Simulation summary

VPtSe4 in C2/m; rVV10; volume: 21.8 Å^3/atom
WCo in P6_3/mmc; EAM (force field); volume: 14.1 Å^3/atom
Fe2Mn in P-3m1; MEAM (force field); volume: 11.9 Å^3/atom
CaLaPtSi in Pm; vdW-DF3-opt1; volume: 24.3 Å^3/atom